{"compound": "amorphous InGaZnO4 generated with a cooling rate of 270 K/ps", "system": "Zn atom (neighbours O at 1.91, 1.99 and 2.03 Å; H at 1.70 Å; nearest metal Zn at 2.87 Å; 1.7 Å from the defect) at an O vacancy holding one H (charge -1; as H on metal; the missing O was bonded to 1 In, 1 Ga and 2 Zn; nearest metals Ga at 1.7 Å, Zn at 1.9 Å, In at 2.1 Å, Zn at 2.2 Å and Zn at 3.4 Å)", "method": "r2SCAN ΔSCF", "remark": "not checked against measurements; a learned potential made the glass; metals trap two of the electrons, and in HSE06 such forms are almost never as stable as charge +1; without the cell's charged background, about 0.2 eV higher per unit of positive charge", "core-level Zn 2p binding-energy shift (relative to its element's mean in the defect-free film) [eV]": 0.24}
{"compound": "a-GaZnO (Ga:Zn = 1:1)", "system": "Zn atom (with a share of the trapped electrons; neighbours O at 1.95, 2.08 and 2.13 Å; nearest metal Ga at 2.40 Å; 1.39 Å from the defect) at an O vacancy (charge 0; the missing O was bonded to 2 Ga and 1 Zn; nearest metals Zn at 1.4 Å, Ga at 1.7 Å, Ga at 3.0 Å, Ga at 3.1 Å and Ga at 3.4 Å)", "method": "r2SCAN ΔSCF", "remark": "not checked against measurements; a learned potential made the glass", "core-level Zn 2p binding-energy shift (relative to its element's mean in the defect-free film) [eV]": -0.22}